Simulation summary

InGaZnO<sub>4</sub> (amorphous), O atom (bonded to 1 In, 2 Ga and 1 Zn; 2.67 Å from the defect) at an O vacancy holding two H (charge +2; as one H on metal and a hydroxyl; the missing O was bonded to 1 In, 1 Ga and 1 Zn; nearest metals Zn at 1.9 Å, Ga at 2.0 Å, In at 2.5 Å, Ga at 2.7 Å and Ga at 3.1 Å) by r2SCAN (remark: not checked against measurements; a learned potential made the glass; without the cell's charged background, about 0.2 eV higher per unit of positive charge; with the core hole its sign may differ) -> initial-state chemical shift of the O 1s binding energy from its mean in the defect-free film -0.06 eV, ΔE<sub>B</sub>(O 1s, initial state) with respect to the same site in the defect-free cell 0.15 eV